Relaxed structures from a DFT study of interstitial C near the interface of Al2O3 on 4H-SiC(0001)

They can include metastable forms and reference structures, such as a clean host or a free molecule. Learned potentials proposed many of the starting structures, and made any amorphous part.

A periodic cell (Al50C76H4O81Si75, charge -2), relaxed in r2SCAN:
286
Lattice="11.0974 0 0 -0.4268 11.0892 0 0.2194 0.2714 24.2736" pbc="T T T"
C 8.151 0.81 0.109
C 4.253 4.386 0.115
C 3.497 7.446 0.219
C 0.421 8.194 0.189
C 5.575 9.642 0.202
C 0.057 0.103 0.287
C 5.163 1.497 0.329
C 10.295 3.066 0.275
C 7.298 3.741 0.272
C 6.463 6.671 0.291
C 8.658 8.925 0.28
C 2.553 10.429 0.261
C 2.14 2.321 0.361
C 1.25 5.228 0.357
C 9.428 5.977 0.448
Si 6.472 0.27 0.812
Si 8.576 2.518 0.815
Si 5.578 3.254 0.822
Si 4.732 6.101 0.768
Si 1.69 6.996 0.821
Si 6.867 8.409 0.814
Si 8.978 10.698 0.824
Si 3.467 1.054 0.928
Si 0.42 1.837 0.94
Si 2.621 4.034 0.94
Si 7.704 5.448 0.927
Si 3.894 9.188 0.853
Si 0.85 9.878 0.875
Si 9.894 7.695 0.978
Si 10.675 4.737 1.062
C 6.456 0.297 2.738
C 4.731 6.199 2.72
C 1.755 6.967 2.742
C 6.894 8.443 2.735
C 9.011 10.675 2.748
C 3.441 1.052 2.796
C 0.462 1.798 2.819
C 8.579 2.515 2.756
C 5.579 3.262 2.754
C 2.595 4.021 2.818
C 7.718 5.466 2.817
C 9.867 7.703 2.842
C 3.875 9.194 2.754
C 0.889 9.918 2.773
C 10.698 4.738 2.898
Si 5.169 7.936 3.347
Si 1.736 0.551 3.412
Si 9.843 1.299 3.413
Si 6.868 2.027 3.372
Si 3.888 2.784 3.412
Si 8.979 4.229 3.446
Si 6.004 4.981 3.398
Si 3.038 5.744 3.398
Si 0.052 6.476 3.444
Si 8.145 7.199 3.413
Si 2.177 8.689 3.392
Si 10.278 9.439 3.41
Si 7.303 10.165 3.378
Si 4.323 10.905 3.388
Si 0.897 3.512 3.459
C 1.746 0.547 5.306
C 9.851 1.295 5.313
C 6.864 2.026 5.287
C 3.883 2.771 5.309
C 0.9 3.506 5.339
C 8.994 4.239 5.335
C 6.007 4.987 5.301
C 3.03 5.735 5.303
C 0.051 6.47 5.33
C 8.146 7.204 5.31
C 5.163 7.941 5.269
C 2.176 8.68 5.295
C 10.282 9.434 5.305
C 7.299 10.159 5.285
C 4.31 10.901 5.288
Si 6.444 0.299 5.911
Si 3.456 1.042 5.918
Si 0.467 1.777 5.936
Si 8.562 2.517 5.938
Si 5.594 3.263 5.923
Si 2.608 4.007 5.936
Si 10.71 4.739 5.945
Si 7.714 5.479 5.934
Si 4.737 6.223 5.923
Si 1.756 6.959 5.94
Si 9.856 7.705 5.927
Si 6.865 8.437 5.918
Si 3.887 9.173 5.912
Si 0.896 9.91 5.925
Si 8.998 10.658 5.925
C 6.436 0.292 7.8
C 3.456 1.04 7.804
C 0.471 1.773 7.82
C 8.56 2.517 7.828
C 5.598 3.266 7.813
C 2.609 4.002 7.825
C 10.71 4.735 7.83
C 7.724 5.483 7.819
C 4.738 6.221 7.819
C 1.754 6.947 7.829
C 9.857 7.702 7.807
C 6.861 8.434 7.812
C 3.883 9.171 7.812
C 0.9 9.899 7.811
C 8.999 10.654 7.81
Si 8.132 0.783 8.443
Si 5.168 1.537 8.428
Si 2.184 2.273 8.444
Si 10.275 3 8.441
Si 8.569 8.927 8.445
Si 2.603 10.406 8.445
Si 10.716 11.128 8.437
Si 7.296 3.773 8.472
Si 4.318 4.492 8.452
Si 1.322 5.222 8.466
Si 9.43 5.983 8.45
Si 6.448 6.707 8.464
Si 3.458 7.449 8.46
Si 0.467 8.173 8.453
Si 5.588 9.661 8.464
C 8.114 0.773 10.335
C 5.166 1.545 10.296
C 2.19 2.275 10.349
C 10.263 2.983 10.321
C 9.445 5.996 10.32
C 0.477 8.157 10.345
C 8.567 8.931 10.322
C 2.603 10.412 10.342
C 10.722 11.111 10.32
C 7.303 3.789 10.393
C 4.316 4.484 10.351
C 1.318 5.203 10.373
C 6.454 6.701 10.35
C 3.45 7.444 10.36
C 5.58 9.654 10.375
Si 3.476 1.049 10.942
Si 0.469 1.757 10.902
Si 8.546 2.494 10.902
Si 8.993 10.649 10.919
Si 6.399 0.296 10.984
Si 5.597 3.253 10.964
Si 2.612 3.995 10.959
Si 10.676 4.724 10.954
Si 7.774 5.538 11.046
Si 4.753 6.216 10.958
Si 1.748 6.918 10.978
Si 9.853 7.716 10.967
Si 6.869 8.419 11.011
Si 3.872 9.168 10.975
Si 0.905 9.876 10.951
H 0.503 1.714 12.375
H 4.72 6.19 12.45
O 10.547 4.667 12.535
O 6.193 0.378 12.616
O 3.596 1.113 12.604
O 8.431 2.41 12.554
O 5.555 3.145 12.629
O 2.737 3.998 12.634
O 1.849 6.875 12.639
O 9.758 7.885 12.615
O 6.916 8.287 12.607
O 3.756 9.271 12.624
O 0.905 9.683 12.591
O 9.079 10.725 12.551
O 7.985 5.713 12.671
Al 4.269 10.869 13.54
Al 3.866 2.795 13.623
Al 8.112 7.421 13.58
Al 6.89 2.305 13.722
Al 9.338 4.103 13.689
Al 2.052 8.506 13.686
Al 10.198 9.415 13.712
Al 9.575 1.036 13.762
Al 2.579 5.436 13.936
O 10.33 2.619 14.124
O 10.531 11.13 14.388
O 7.964 0.995 14.591
O 5.032 1.775 14.606
O 7.716 3.742 14.552
O 8.725 8.873 14.62
O 2.742 10.183 14.609
O 2.098 1.781 14.727
O 3.915 4.356 14.729
O 2.929 7.102 14.729
O 0.505 8.736 14.76
Al 1.155 11.125 14.844
O 1.254 4.606 14.919
Al 0.728 2.859 15.012
O 9.74 5.201 15.087
O 5.217 10.338 15.111
O 7.608 6.796 15.246
Al 7.844 5.088 15.755
Al 6.694 11.145 15.781
Al 0.132 5.536 15.961
Al 3.893 9.589 16.102
Al 8.152 8.351 16.242
Al 4.736 1.404 16.3
Al 4.444 4.406 16.418
Al 2.879 7.17 16.503
O 11.079 2.41 16.589
O 1.012 6.908 16.609
Al 0.424 8.642 16.593
O 0.671 10.718 16.574
O 6.234 4.334 16.668
O 6.399 1.368 16.832
O 4.544 7.978 16.89
O 2.347 8.899 16.857
O 7.411 9.976 16.866
O 3.535 11.102 17.034
O 4.003 2.803 17.108
O 9.751 8.498 17.099
O 8.786 5.012 17.344
O 3.243 5.532 17.258
Al 0.296 0.964 17.537
O 0.305 4.745 17.588
Al 6.927 2.891 17.685
Al 10.034 3.567 17.672
O 8.624 2.491 17.813
O 7.25 7.455 17.751
Al 1.971 10.485 17.87
O 1.891 1.145 18.328
Al 1.83 5.221 18.397
Al 8.472 6.358 18.44
Al 5.575 7.775 18.363
O 9.798 11.218 18.542
Al 3.252 2.216 18.6
O 0.614 9.053 18.603
Al 7.177 10.242 18.652
Al 9.924 8.954 18.903
O 5.549 9.541 18.884
O 10.577 2.669 19.182
O 2.291 3.613 19.186
Al 9.16 1.423 19.273
O 6.376 3.39 19.262
O 7.548 0.71 19.385
O 9.755 7.147 19.363
O 2.699 10.13 19.41
O 4.592 1.362 19.456
O 1.608 6.488 19.636
O 8.279 9.282 19.606
O 5.343 6.51 19.663
Al 4.353 10.639 19.654
Al 1.848 8.402 19.784
O 7.991 5.493 19.87
Al 0.928 2.886 20.095
Al 6.275 5.025 20.147
O 3.494 8.175 20.41
Al 5.498 2.473 20.649
O 4.928 4.13 20.95
Al 9.316 6.274 20.942
O 1.35 1.38 20.973
O 10.27 9.729 21.053
O 9.554 1.234 21.195
O 0.591 4.199 21.184
Al 4.267 6.909 21.274
Al 1.341 5.864 21.405
Al 8.532 9.265 21.409
O 4.54 10.427 21.407
Al 11.047 0.338 21.493
O 1.449 8.891 21.515
O 3.083 5.549 21.67
O 10.902 6.878 21.7
O 8.291 7.515 21.738
O 7.062 2.432 21.843
O 4.097 2.156 21.88
Al 3.105 9.375 21.905
O 6.655 5.36 21.989
O 5.714 8.03 21.969
O 7.276 10.439 21.951
O 9.254 4.678 22.072
Al 8.152 1.056 22.312
Al 2.569 1.371 22.32
Al 3.856 4.029 22.379
Al -0.026 8.538 22.467
Al 5.751 9.739 22.486
Al 7.638 4.03 22.579
Al 6.908 6.939 22.637
Al 10.824 4.144 22.758
O 2.651 10.864 23.036
O 0.53 0.554 23.131
C 3.707 7.874 23.077
O 2.243 2.92 23.177
O 9.37 9.25 23.152
O 1.022 5.352 23.252
H 5.322 1.76 23.511
H 9.706 6.27 23.634

A periodic cell (Al50C76H4O81Si75, charge -1, net moment 1 μB), relaxed in r2SCAN:
286
Lattice="11.0974 0 0 -0.4268 11.0892 0 0.2194 0.2714 24.2736" pbc="T T T"
C 8.15 0.811 0.088
C 4.256 4.407 0.137
C 0.413 8.207 0.201
C 5.613 9.657 0.193
C 0.051 0.11 0.282
C 5.162 1.513 0.328
C 10.292 3.066 0.261
C 7.306 3.747 0.253
C 6.475 6.678 0.274
C 3.38 7.291 0.26
C 8.659 8.933 0.27
C 2.541 10.51 0.289
C 2.131 2.351 0.369
C 1.225 5.213 0.377
C 9.43 5.982 0.444
Si 6.488 0.294 0.806
Si 8.577 2.516 0.803
Si 5.591 3.262 0.828
Si 4.782 6.101 0.798
Si 6.883 8.412 0.814
Si 3.937 9.338 0.833
Si 8.975 10.703 0.821
Si 3.462 1.113 0.949
Si 0.414 1.843 0.942
Si 7.712 5.447 0.924
Si 1.6 6.967 0.886
Si 0.841 9.894 0.89
Si 2.612 4.048 0.96
Si 9.883 7.702 0.981
Si 10.653 4.724 1.069
C 6.447 0.295 2.728
C 8.571 2.51 2.745
C 4.722 6.197 2.721
C 6.887 8.441 2.727
C 3.851 9.171 2.71
C 9.002 10.675 2.742
C 3.434 1.065 2.805
C 0.454 1.799 2.817
C 5.577 3.263 2.753
C 2.588 4.024 2.828
C 7.71 5.465 2.811
C 1.716 6.957 2.779
C 9.854 7.704 2.843
C 0.878 9.923 2.778
C 10.684 4.733 2.901
Si 5.166 7.931 3.34
Si 1.727 0.556 3.419
Si 9.836 1.298 3.413
Si 6.863 2.025 3.372
Si 3.886 2.791 3.425
Si 8.968 4.223 3.448
Si 6.002 4.977 3.405
Si 3.022 5.743 3.412
Si 8.137 7.197 3.416
Si 2.148 8.682 3.393
Si 10.266 9.44 3.415
Si 7.297 10.164 3.376
Si 4.313 10.909 3.377
Si 0.886 3.51 3.466
Si 0.023 6.469 3.468
C 1.738 0.547 5.305
C 9.845 1.293 5.31
C 6.857 2.023 5.282
C 3.879 2.771 5.312
C 0.892 3.505 5.341
C 8.984 4.235 5.333
C 6.001 4.986 5.299
C 3.022 5.733 5.306
C 0.034 6.465 5.341
C 8.137 7.202 5.307
C 5.153 7.941 5.256
C 2.169 8.678 5.289
C 10.274 9.432 5.304
C 7.292 10.156 5.277
C 4.301 10.891 5.272
Si 6.437 0.295 5.905
Si 3.449 1.039 5.916
Si 0.459 1.776 5.939
Si 8.556 2.513 5.939
Si 5.59 3.261 5.925
Si 2.601 4.004 5.941
Si 7.708 5.477 5.936
Si 4.73 6.221 5.923
Si 1.744 6.956 5.942
Si 9.844 7.704 5.933
Si 6.857 8.435 5.915
Si 3.878 9.168 5.91
Si 0.888 9.909 5.925
Si 8.992 10.656 5.925
Si 10.699 4.733 5.952
C 6.429 0.289 7.792
C 3.453 1.036 7.798
C 0.467 1.769 7.819
C 8.555 2.513 7.824
C 5.595 3.264 7.81
C 2.604 3.998 7.825
C 10.704 4.729 7.83
C 7.719 5.48 7.816
C 4.734 6.219 7.813
C 1.747 6.944 7.825
C 9.849 7.7 7.808
C 6.855 8.431 7.804
C 3.877 9.168 7.805
C 0.895 9.896 7.807
C 8.992 10.651 7.806
Si 8.127 0.78 8.44
Si 5.164 1.534 8.423
Si 2.18 2.268 8.444
Si 10.27 2.995 8.443
Si 4.315 4.49 8.448
Si 0.461 8.17 8.45
Si 8.562 8.925 8.443
Si 2.598 10.403 8.442
Si 10.711 11.125 8.435
Si 7.295 3.77 8.469
Si 1.316 5.217 8.465
Si 9.425 5.979 8.451
Si 6.444 6.705 8.46
Si 3.453 7.445 8.454
Si 5.582 9.657 8.457
C 8.111 0.771 10.332
C 5.165 1.542 10.29
C 2.189 2.269 10.349
C 10.262 2.978 10.32
C 4.315 4.481 10.343
C 9.443 5.99 10.318
C 6.451 6.699 10.344
C 3.446 7.437 10.349
C 0.473 8.153 10.339
C 8.563 8.928 10.317
C 2.6 10.409 10.339
C 10.719 11.107 10.316
C 7.305 3.786 10.386
C 1.315 5.196 10.369
C 5.576 9.65 10.364
Si 3.478 1.046 10.943
Si 0.467 1.752 10.902
Si 8.546 2.492 10.903
Si 5.601 3.252 10.948
Si 0.901 9.871 10.946
Si 8.99 10.645 10.915
Si 6.398 0.291 10.974
Si 2.612 3.991 10.954
Si 10.673 4.718 10.954
Si 7.77 5.536 11.042
Si 4.75 6.213 10.952
Si 1.743 6.912 10.968
Si 9.849 7.711 10.959
Si 6.865 8.417 11.005
Si 3.869 9.16 10.959
H 0.5 1.708 12.375
H 4.716 6.189 12.443
O 10.55 4.653 12.535
O 9.083 10.721 12.546
O 6.192 0.364 12.605
O 3.611 1.113 12.607
O 8.441 2.415 12.557
O 5.569 3.153 12.613
O 2.749 3.993 12.629
O 1.84 6.866 12.627
O 9.757 7.878 12.605
O 6.912 8.29 12.602
O 3.758 9.253 12.608
O 0.899 9.674 12.586
O 7.976 5.715 12.663
Al 4.27 10.839 13.503
Al 3.922 2.819 13.597
Al 8.113 7.414 13.563
Al 6.895 2.309 13.73
Al 9.353 4.075 13.693
Al 2.04 8.481 13.671
Al 10.205 9.405 13.695
Al 9.583 1.021 13.764
Al 2.579 5.418 13.929
O 10.341 2.6 14.147
O 10.534 11.11 14.39
O 7.97 0.991 14.587
O 5.079 1.825 14.607
O 7.728 3.738 14.557
O 8.732 8.874 14.604
O 2.739 10.16 14.588
O 3.929 4.357 14.723
O 2.921 7.081 14.712
O 0.501 8.704 14.747
O 2.101 1.748 14.761
Al 1.157 11.106 14.837
O 1.267 4.582 14.93
Al 0.742 2.833 15.033
O 9.754 5.184 15.086
O 5.208 10.354 15.085
O 7.633 6.789 15.232
Al 7.873 5.085 15.748
Al 6.692 11.136 15.763
Al 0.142 5.515 15.962
Al 3.879 9.591 16.056
Al 8.186 8.348 16.218
Al 4.74 1.396 16.276
Al 4.455 4.39 16.41
Al 2.885 7.157 16.478
O 11.1 2.387 16.625
O 1.019 6.887 16.622
Al 0.43 8.624 16.574
O 0.678 10.682 16.569
O 6.244 4.324 16.678
O 6.399 1.345 16.838
O 4.564 7.986 16.818
O 2.351 8.875 16.826
O 7.403 9.96 16.849
O 3.532 11.095 17.009
O 4.011 2.786 17.109
O 9.769 8.501 17.106
O 8.81 5 17.345
O 3.263 5.53 17.251
Al 0.312 0.916 17.534
O 0.312 4.734 17.602
Al 6.935 2.872 17.668
Al 10.043 3.55 17.686
O 7.304 7.44 17.7
O 8.629 2.473 17.818
Al 1.992 10.434 17.857
Al 5.642 7.787 18.224
O 1.901 1.076 18.36
Al 1.843 5.225 18.382
Al 8.539 6.375 18.415
Al 3.242 2.184 18.582
O 0.633 9.074 18.626
Al 7.182 10.231 18.631
O 9.797 11.202 18.552
Al 9.936 9.001 18.921
O 5.563 9.498 18.887
O 10.554 2.688 19.23
O 2.296 3.596 19.162
Al 9.154 1.414 19.283
O 6.395 3.371 19.262
O 2.816 9.98 19.332
O 7.541 0.685 19.39
O 9.804 7.16 19.367
O 4.573 1.347 19.49
O 5.347 6.512 19.515
O 8.249 9.235 19.576
O 1.704 6.489 19.655
Al 4.399 10.629 19.66
O 8.013 5.53 19.845
Al 1.825 8.45 19.849
Al 0.932 2.91 20.093
Al 6.325 5.008 20.083
Al 5.473 2.513 20.642
O 3.337 8.134 20.766
O 4.877 4.214 20.868
Al 9.364 6.295 20.932
O 1.347 1.408 20.985
Al 4.385 6.834 21.019
O 10.193 9.734 21.001
O 9.529 1.199 21.198
O 0.683 4.241 21.191
Al 1.423 5.91 21.445
Al 8.496 9.244 21.38
O 4.513 10.386 21.424
Al 11.047 0.323 21.481
O 1.353 9.2 21.506
O 10.983 6.947 21.684
O 8.294 7.494 21.746
O 7.048 2.421 21.828
O 3.196 5.726 21.84
O 4.104 2.249 21.893
O 6.681 5.299 21.945
O 5.626 7.859 21.944
O 7.212 10.366 21.94
O 9.306 4.686 22.043
Al 3.016 9.482 21.989
Al 8.108 1.002 22.286
Al 2.568 1.452 22.322
Al 3.913 4.105 22.402
Al -0.039 8.601 22.472
Al 5.697 9.608 22.482
Al 7.691 4 22.555
Al 6.909 6.875 22.617
Al 10.873 4.148 22.75
O 0.515 0.544 23.126
O 9.363 9.263 23.14
O 2.681 10.988 23.086
O 2.227 2.972 23.192
O 1.037 5.377 23.262
H 5.314 1.775 23.511
C 3.603 8.429 23.529
H 9.71 6.269 23.63

A periodic cell (Al50C76H4O81Si75, charge -3, net moment 1 μB), relaxed in r2SCAN:
286
Lattice="11.0974 0 0 -0.4268 11.0892 0 0.2194 0.2714 24.2736" pbc="T T T"
C 8.147 0.806 0.113
C 4.254 4.394 0.121
C 0.417 8.19 0.186
C 5.577 9.634 0.203
C 0.052 0.098 0.292
C 5.159 1.496 0.334
C 10.294 3.061 0.279
C 7.299 3.739 0.266
C 6.461 6.677 0.265
C 3.455 7.433 0.283
C 8.658 8.929 0.279
C 2.555 10.426 0.284
C 2.139 2.318 0.371
C 1.245 5.224 0.371
C 9.427 5.973 0.448
Si 6.465 0.257 0.805
Si 8.574 2.513 0.811
Si 5.574 3.257 0.817
Si 4.72 6.137 0.758
Si 1.708 7 0.829
Si 6.864 8.41 0.803
Si 3.892 9.152 0.84
Si 8.975 10.695 0.828
Si 3.465 1.048 0.938
Si 0.419 1.832 0.943
Si 2.62 4.036 0.941
Si 7.696 5.451 0.912
Si 0.849 9.87 0.875
Si 9.895 7.694 0.969
Si 10.674 4.734 1.063
C 6.45 0.293 2.74
C 4.729 6.195 2.728
C 6.889 8.438 2.735
C 3.438 1.051 2.807
C 0.458 1.793 2.825
C 8.573 2.511 2.758
C 5.576 3.259 2.756
C 2.592 4.018 2.824
C 7.711 5.464 2.812
C 1.734 6.959 2.767
C 9.86 7.7 2.842
C 3.87 9.192 2.762
C 0.883 9.913 2.78
C 9.005 10.672 2.755
C 10.691 4.733 2.903
Si 5.162 7.933 3.344
Si 1.733 0.545 3.413
Si 9.838 1.296 3.413
Si 6.862 2.022 3.368
Si 3.885 2.782 3.413
Si 8.972 4.227 3.441
Si 5.997 4.98 3.395
Si 3.031 5.745 3.397
Si 8.139 7.197 3.407
Si 2.172 8.68 3.391
Si 10.273 9.434 3.41
Si 7.296 10.159 3.375
Si 4.317 10.897 3.388
Si 0.893 3.509 3.458
Si 0.045 6.473 3.45
C 1.741 0.543 5.311
C 9.847 1.291 5.317
C 6.86 2.022 5.289
C 3.879 2.768 5.314
C 0.895 3.503 5.343
C 8.988 4.236 5.335
C 6.004 4.983 5.305
C 3.025 5.731 5.309
C 0.04 6.465 5.339
C 8.141 7.2 5.311
C 5.159 7.937 5.273
C 2.17 8.677 5.302
C 10.277 9.43 5.309
C 7.293 10.155 5.287
C 4.306 10.898 5.294
Si 6.438 0.296 5.909
Si 3.452 1.038 5.918
Si 0.462 1.774 5.936
Si 8.557 2.514 5.936
Si 5.59 3.26 5.922
Si 2.604 4.004 5.936
Si 10.703 4.735 5.945
Si 7.709 5.476 5.932
Si 4.733 6.219 5.921
Si 1.749 6.955 5.939
Si 9.848 7.701 5.928
Si 6.859 8.432 5.916
Si 3.882 9.169 5.911
Si 0.891 9.905 5.925
Si 8.993 10.653 5.924
C 6.431 0.289 7.802
C 3.451 1.037 7.808
C 0.467 1.77 7.824
C 8.555 2.513 7.83
C 5.594 3.263 7.816
C 2.604 3.998 7.829
C 10.705 4.73 7.833
C 7.719 5.48 7.82
C 4.734 6.217 7.822
C 1.748 6.943 7.831
C 9.851 7.699 7.811
C 6.857 8.43 7.813
C 3.878 9.168 7.815
C 0.895 9.896 7.815
C 8.994 10.651 7.812
Si 8.127 0.78 8.443
Si 5.163 1.534 8.428
Si 2.18 2.27 8.446
Si 10.27 2.996 8.443
Si 8.564 8.924 8.445
Si 2.599 10.403 8.445
Si 10.711 11.124 8.438
Si 7.292 3.77 8.471
Si 4.314 4.489 8.452
Si 1.317 5.219 8.466
Si 9.425 5.98 8.451
Si 6.443 6.704 8.463
Si 3.453 7.445 8.459
Si 0.462 8.169 8.453
Si 5.583 9.656 8.462
C 8.109 0.771 10.335
C 5.163 1.542 10.297
C 10.259 2.98 10.325
C 9.441 5.994 10.321
C 0.472 8.153 10.346
C 8.562 8.929 10.324
C 2.599 10.409 10.345
C 10.717 11.108 10.322
C 2.186 2.272 10.353
C 7.299 3.787 10.393
C 4.312 4.481 10.351
C 1.314 5.199 10.375
C 6.45 6.698 10.351
C 3.445 7.439 10.359
C 5.576 9.649 10.372
Si 3.474 1.046 10.945
Si 0.465 1.754 10.904
Si 8.541 2.492 10.906
Si 8.987 10.646 10.921
Si 6.394 0.291 10.982
Si 5.594 3.251 10.963
Si 2.608 3.993 10.962
Si 10.672 4.722 10.955
Si 7.77 5.536 11.047
Si 4.748 6.213 10.958
Si 1.743 6.915 10.98
Si 9.848 7.714 10.969
Si 6.864 8.417 11.011
Si 3.868 9.163 10.971
Si 0.9 9.872 10.952
H 0.499 1.71 12.376
H 4.715 6.189 12.45
O 10.545 4.669 12.536
O 6.186 0.363 12.612
O 3.6 1.11 12.607
O 8.426 2.407 12.557
O 5.555 3.149 12.626
O 2.736 3.998 12.637
O 1.841 6.874 12.64
O 9.753 7.884 12.617
O 6.911 8.285 12.608
O 3.76 9.26 12.618
O 0.899 9.675 12.59
O 9.069 10.724 12.552
O 7.982 5.714 12.671
Al 4.266 10.848 13.529
Al 3.866 2.798 13.628
Al 8.109 7.422 13.584
Al 6.885 2.317 13.736
Al 9.341 4.108 13.697
Al 2.036 8.503 13.695
Al 10.195 9.416 13.718
Al 9.571 1.04 13.76
Al 2.578 5.436 13.944
O 10.33 2.622 14.124
O 10.534 11.136 14.376
O 7.961 0.998 14.591
O 5.051 1.801 14.608
O 7.721 3.75 14.555
O 8.72 8.876 14.622
O 2.734 10.181 14.591
O 2.102 1.79 14.72
O 3.917 4.361 14.732
O 2.922 7.101 14.728
O 0.493 8.738 14.766
Al 1.155 11.133 14.845
O 1.253 4.607 14.923
Al 0.727 2.862 15.016
O 9.748 5.203 15.09
O 5.216 10.338 15.098
O 7.611 6.794 15.243
Al 7.849 5.091 15.768
Al 6.691 11.144 15.779
Al 0.135 5.536 15.976
Al 3.894 9.592 16.098
Al 4.743 1.421 16.297
Al 8.153 8.353 16.252
Al 4.451 4.414 16.424
Al 2.875 7.177 16.505
O 11.08 2.415 16.59
O 1.009 6.913 16.609
Al 0.413 8.643 16.61
O 0.664 10.737 16.568
O 6.243 4.333 16.668
O 6.405 1.37 16.828
O 2.342 8.908 16.831
O 4.541 7.983 16.88
O 7.406 9.977 16.862
O 3.522 11.119 16.991
O 4.01 2.811 17.112
O 9.745 8.508 17.111
O 3.243 5.535 17.25
O 8.802 5.025 17.349
Al 0.297 0.976 17.555
O 0.321 4.744 17.599
Al 6.936 2.885 17.695
Al 10.044 3.574 17.686
O 7.252 7.453 17.736
O 8.635 2.498 17.822
Al 1.974 10.495 17.843
O 1.899 1.151 18.326
Al 1.848 5.224 18.416
Al 8.481 6.376 18.449
Al 5.575 7.769 18.363
O 9.801 11.211 18.548
Al 3.266 2.214 18.607
O 0.616 9.059 18.589
Al 7.164 10.235 18.653
Al 9.927 8.98 18.942
O 5.535 9.543 18.867
O 10.598 2.655 19.179
O 2.307 3.609 19.19
Al 9.164 1.415 19.286
O 6.385 3.391 19.263
O 7.551 0.709 19.369
O 9.777 7.152 19.364
O 2.718 10.117 19.353
O 4.601 1.354 19.457
O 1.631 6.496 19.638
O 5.336 6.497 19.621
O 8.248 9.254 19.601
Al 4.35 10.621 19.678
Al 1.858 8.438 19.793
O 8.005 5.503 19.873
Al 0.945 2.88 20.102
Al 6.275 5.04 20.143
O 3.482 8.19 20.445
Al 5.505 2.474 20.655
O 4.942 4.13 20.946
Al 9.37 6.262 20.941
O 1.348 1.369 20.978
O 10.221 9.719 21.012
O 9.549 1.225 21.192
O 0.627 4.202 21.182
Al 1.394 5.872 21.421
Al 4.321 6.998 21.354
Al 8.488 9.242 21.414
O 4.513 10.439 21.42
Al 11.04 0.315 21.494
O 1.413 9.022 21.481
O 3.13 5.587 21.7
O 10.967 6.887 21.689
O 5.914 8.054 21.748
O 7.07 2.426 21.84
O 8.404 7.482 21.792
O 4.096 2.172 21.878
O 6.678 5.354 21.983
Al 3.08 9.374 21.976
O 7.247 10.435 21.956
O 9.287 4.66 22.061
Al 8.141 1.034 22.316
Al 2.578 1.378 22.32
Al 3.883 4.059 22.383
Al -0.02 8.549 22.458
Al 5.71 9.668 22.477
Al 7.659 4.025 22.57
Al 6.946 6.946 22.602
Al 10.856 4.131 22.76
O 0.504 0.543 23.133
C 3.759 7.95 23.098
O 2.643 10.892 23.067
O 2.233 2.91 23.188
O 9.371 9.292 23.15
O 1.037 5.339 23.258
H 5.31 1.753 23.515
H 9.709 6.264 23.634
